First-principles data

MnZrO3 (space group R-3, #148); r2SCAN; volume: 12.2 Å³ per atom
PtSeS (space group P3m1, #156); r2SCAN+rVV10; volume: 19.8 Å³ per atom